Simulation summary

In<sub>15</sub>SnO<sub>24</sub> in R-3
functional: DFT (r2SCAN)
nearest neighbours (Sn–O): 2.10 Å
nearest neighbours (In–O): 2.13 Å

Ca<sub>2</sub>Ir<sub>2</sub>ZnSn<sub>3</sub> in Cm
functional: DFT (r2SCAN)
volume: 22 Å³/atom

Y2Au4Zn5 in Fmmm
functional: DFT (r2SCAN)
electrons per atom (filled shells, Y 4d): 2.4
band centre from the Fermi level (filled shells, Y 4d): -2.55 eV
electrons per atom (filled shells, Au 5d): 9.7
band centre from the Fermi level (filled shells, Au 5d): -5.17 eV
electrons per atom (filled shells, Zn 3d): 10
band centre from the Fermi level (filled shells, Zn 3d): -7.60 eV

CaZrSiO<sub>5</sub> in C2/c
functional: DFT (r2SCAN)
electron mass (at 7° from c): 0.71 m_e
electron mass (at 7° from the normal to the bc plane): 1.8 m_e
electron mass (along b): 2.1 m_e

AgCdO2 in C2/m
functional: DFT (r2SCAN)
elastic constant (C11): 170 GPa
elastic constant (C12): 111 GPa
elastic constant (C13): 102 GPa
elastic constant (C22): 192 GPa
elastic constant (C23): 103 GPa
elastic constant (C33): 158 GPa

FrSeO<sub>2</sub>Cl in P2<sub>1</sub>/m
functional: r2SCAN+rVV10 shifted to the HSE06 gap
refractive index at long wavelengths: 1.88
electronic permittivity: 3.54
refractive index at 589 nm: 1.99
birefringence at long wavelengths: 0.411
birefringence at 589 nm: 0.607
onset of direct absorption at 1 per μm: 3.17 eV

CaCu2Ga5 in Immm
functional: DFT (r2SCAN)
states at the Fermi level: 0.25 per eV per atom

Y3AsTe2 in P-3m1
functional: r2SCAN+rVV10
mean interband ε2 from 800 to 2500 nm: 5.5